Formula  Space group  Functional  Net moment [μB per atom]
CsAgICl  Cmc2₁  DFT-r2SCAN  0.00
Co₃NiN (cobalt nickel nitride)  Pm3̄m  DFT-r2SCAN  1.14
Ba-In-Sn compound BaIn₃Sn  I4mm  DFT-r2SCAN  0.00
HfGeSb₂Te₆  Cm  r2SCAN+rVV10  0.00